DFT results

KTlZrS3 (space group #11)
functional: r²SCAN+rVV10
K 3p electron count per atom (filled states): 6.0
centroid of the occupied K 3p PDOS (E_VBM = 0): -13.54 eV
Tl 6s electron count per atom (filled states): 1.8
centroid of the occupied Tl 6s PDOS (E_VBM = 0): -4.29 eV
Tl 6p electron count per atom (filled states): 1.0
Zr 4d electron count per atom (filled states): 2.6

Sr2AgMoO6 (space group #14)
functional: DFT-r2SCAN
Ag 4d electron count per atom (filled states): 9.4
centroid of the occupied Ag 4d PDOS (E_VBM = 0): -3.25 eV
Mo 4d electron count per atom (filled states): 3.4
centroid of the occupied Mo 4d PDOS (E_VBM = 0): -4.74 eV
O 2p electron count per atom (filled states): 5.0
centroid of the occupied O 2p PDOS (E_VBM = 0): -2.70 eV